First-principles data

compound, system, theory, remark, result
I-42d SiO2 (100) deposited on Im-3m Fe (110), -, r2SCAN+rVV10, this method missed its lab check, static permittivity of the film along the normal 3.77
P-3m1 Ta2C (0001) deposited on Immm K2PtS2 (011), -, r2SCAN+rVV10, this method failed a lab check: work of separation, work of separation 1.41 J/m²
R-3m GeSb2Te4 (0001)/C2/c SrSiO3 (10-1), -, r2SCAN+rVV10 with HSE06 band edges, -, valence offset (film less substrate) 3.50 eV
Zn-for-Ga substitution at the TiN(111)/GaN(10-10) interface, 3.03×10¹⁴/cm², hybrid DFT (HSE06), a lone dopant may differ; an idealized interface; the same calculation in r2SCAN failed its lab check on Si and Ge, "energy relative to the main interface site (in place of Ga, in the interior of GaN) 2.00 eV; energy relative to the main interface site (in place of Ga, in the third atomic layer of GaN) 1.02 eV; energy relative to the main interface site (in place of Ga, in the first atomic layer of GaN) 0.00 eV"